Calculated properties

Formula, Symmetry, Case, Functional, Remark, Result
ordered In0.75Ga0.25Se, #156, -, PET-OMat-S+D3(BJ) (machine-learned potential), -, ΔEf -0.49 eV atom⁻¹
Hf4Ti4Si5, Cmmm, -, MACE-MPA-0 (machine-learned potential), doubtful: it relaxed to a cell whose proportions differ from the given one's by over 8%, Hill shear modulus 20.06 GPa; Hill-averaged Young's modulus 56.77 GPa
MoNbS3Se, -, "two-dimensional (2D) nanosheet, -1% in-plane biaxial strain", AM05, doubtful, work function 5.87 eV
ScGeSbTe4, I-4m2, "+1.5% biaxial strain in the (001) plane, other dimensions held", PET-OMAD-S (machine-learned potential), -, ΔE vs. the undeformed cell 5.425 meV per atom; avg. in-plane stress (+ = tension) 1.909 GPa
BaSrTi2O6, P4mm, -, PBE+U, -, V/N 12.8 A^3/atom
Ga4Ta2ScYAs4, #21, +2% uniaxial strain parallel to [100], MACE-MPA-0 (machine-learned potential), -, ΔE vs. the undeformed cell 2.796 meV per atom; uniaxial stress σ (positive in tension) 2.407 GPa
ordered InAl0.5Ga0.5S3, #1, -, SevenNet-l3i5 (machine-learned potential), -, V/N 25.6 A^3/atom
NiPt2Fe, #123, +2% uniaxial strain parallel to [001], DFT-PBEsol, -, average Poisson strain -0.640 %
CsBe3MnF9, P-6c2, -, PBE+U, -, a 7.001 Å; lattice parameter c 10.07 Å
ReWS2Te2, #156, -, rev-vdW-DF2, -, calculated energy band gap 0.00 eV
ZrSiC2, #6, -, DFT-PBEsol, -, average distance from the Zr site to its first coordination shell 2.309 Å
KNaNb2O6, R3m, +2.4% shear strain between [0001] and [1-100], DFT-PBE, -, calculated minimum direct band gap 2.344 eV